First-principles data

We ran RPBE//rev-vdW-DF2 on CCCHCC(ads) → CCHCC(ads) + C(ads) on Ru(10-11) and found that its activation energy from the adsorbed reactant is 0.93 eV. We ran r2SCAN+rVV10//rev-vdW-DF2 on the reaction Al(CH3)2F* → Al(CH3)F* + CH3* on Mo(321) (remark: the same calculation in rev-vdW-DF2 missed its lab check) and found that its activation energy from the adsorbed reactant is 0.13 eV and its Ea,app (from the gas-phase reactant) is -2.71 eV.